Computed values

Within r²SCAN+rVV10, a top Fe atom (originally bonded to 5 Cl) carrying 2 py (py = pyridine) on FeCl2(10-14) (1.50 nm² cell) is found to have a Bader charge of the Fe atom of 1.35 e, a total Bader charge of the ligands of 0.11 e, an outward displacement of the Fe atom of 1.48 Å, a length of the Fe atom's shortest bond to the surface of 2.24 Å and a number of the Fe atom's remaining bonds to the surface of 2.